Computed values

When neutral Al on the Ag site in Ag2CuAl2 (space group R-3m) (35-atom cell) is calculated with r2SCAN, the mean outward shift of the defect site's first shell of neighbours is -0.021 Å and the largest shift of a host atom is 0.027 Å.

When a neutral Pb-site vacancy (site 2 of 3) in Pb3SnSeTe3 (space group Pmm2) (32-atom cell) is calculated with r2SCAN, the mean outward shift of the defect site's first shell of neighbours is -0.028 Å and the largest shift of a host atom is 0.113 Å.

We ran r2SCAN on neutral Nb on the Rh site in NbRhSi (space group Pnma) (24-atom cell) and found that its mean outward shift of the defect site's first shell of neighbours is 0.124 Å and its largest shift of a host atom is 0.156 Å.

We ran r2SCAN on neutral Sn on the Cu site in Ni6AuCu2Sn3 (space group I4/mmm) (24-atom cell) and found that its mean outward shift of the defect site's first shell of neighbours is 0.035 Å and its largest shift of a host atom is 0.132 Å.

We ran r2SCAN on a neutral Ge-on-Si antisite (next to 3 Ge and 1 Si) in Ge7Si3C4 (space group Cm) (42-atom cell) and found that its mean outward shift of the defect site's first shell of neighbours is 0.037 Å and its largest shift of a host atom is 0.039 Å.

We ran r2SCAN on a neutral Pd-site vacancy (11-fold site) in SrPd6Si4 (space group P-6m2) (33-atom cell) and found that its mean outward shift of the defect site's first shell of neighbours is -0.033 Å and its largest shift of a host atom is 0.130 Å.

When neutral Zn on the S site (next to 1 Cd and 3 Zn) in CdZn3S2Te2 (space group Pm) (32-atom cell) is calculated with r2SCAN, the mean outward shift of the defect site's first shell of neighbours is 0.069 Å and the largest shift of a host atom is 0.647 Å.

We ran PBEsol on a neutral Ni vacancy (site 1 of 3) in Co5Pd4Ni3 (space group Cm) (36-atom cell) and found that its mean outward shift of the defect site's first shell of neighbours is -0.014 Å and its largest shift of a host atom is 0.042 Å.

When neutral Y on the Ge site (site 1 of 2) in Y8Ge5Te (space group I-4) (28-atom cell) is calculated with r2SCAN, the mean outward shift of the defect site's first shell of neighbours is 0.168 Å and the largest shift of a host atom is 0.232 Å.

We ran r2SCAN on a neutral Zn-site vacancy (site 6 of 6) in MgZn6Te7 (space group R3m) (42-atom cell) and found that its mean outward shift of the defect site's first shell of neighbours is -0.126 Å and its largest shift of a host atom is 0.134 Å.

We ran r2SCAN on a neutral Nb-on-Ga antisite in TiNbGaC (space group P-3m1) (32-atom cell) and found that its mean outward shift of the defect site's first shell of neighbours is 0.015 Å and its largest shift of a host atom is 0.065 Å.

When a neutral Pt vacancy (9-fold site) in CaPt3P (space group C2/m) (30-atom cell) is calculated with r2SCAN, the mean outward shift of the defect site's first shell of neighbours is -0.074 Å and the largest shift of a host atom is 0.115 Å.

When neutral Pd on the Bi site (11-fold site) in Pd5Bi2 (space group P-1) (28-atom cell) is calculated with r2SCAN, the mean outward shift of the defect site's first shell of neighbours is -0.058 Å and the largest shift of a host atom is 0.133 Å.

When a neutral P-site vacancy in UNi2P2 (space group I4/mmm) (25-atom cell) is calculated with PBEsol, the mean outward shift of the defect site's first shell of neighbours is -0.102 Å and the largest shift of a host atom is 0.108 Å.

When a neutral Cd vacancy (next to 3 S and 1 Te) in Cd2Hg3STe4 (space group Cm) (30-atom cell) is calculated with r2SCAN, the mean outward shift of the defect site's first shell of neighbours is 0.110 Å and the largest shift of a host atom is 0.325 Å.

When neutral Au on the vanadium site in V6AuSi (space group Pm-3) (32-atom cell) is calculated with r2SCAN (remark: doubtful), the mean outward shift of the defect site's first shell of neighbours is 0.044 Å and the largest shift of a host atom is 0.205 Å.